Calculated properties

When a bilayer of GaSe-type Ga2SSe (Se-Ga-Ga-S from the bottom) on ZrS2 in AbC AbbA stacking (stacking notation starts at the bottom, capitals mark anions, common in-plane lattice imposed on the layers) is calculated with rev-vdW-DF2 (remark: not checked against measurements; sensitive to the choice of valence shells), the interlayer spacing between the facing atomic planes is 3.035 Å.

When a van der Waals bilayer of MoSSe in AbA BcB registry with the Se sides of its two Se-Mo-S layers facing each other (under +2% biaxial strain, stacking listed bottom to top, anions in uppercase) is calculated with rev-vdW-DF2 (remark: not checked against measurements; sensitive to the choice of valence shells), the interlayer spacing between the facing atomic planes is 3.173 Å.

When AbC/AbC-stacked PtSSe over PtSe2 (S, Pt and Se planes from the bottom up) (stacking notation starts at the bottom, capitals mark anions, common in-plane lattice imposed on the layers) is calculated with optB86b-vdW (remark: not checked against measurements; sensitive to the choice of valence shells), the interlayer spacing between the facing atomic planes is 2.456 Å.

When an antiparallel bilayer of H-WTe2 on ZrS2 in AbC AcA stacking (stacking notation starts at the bottom, capitals mark anions, common in-plane lattice imposed on the layers) is calculated with DFT-LDA (remark: not checked against measurements; rough, as the gap is nearly or fully closed), the interlayer spacing between the facing atomic planes is 2.958 Å, the electrostatic potential step (vacuum above minus below) is 557.2 mV, the interlayer shear mode of rigid layers is 21.7 cm-1 and the interlayer breathing mode of rigid layers is 39.1 cm-1.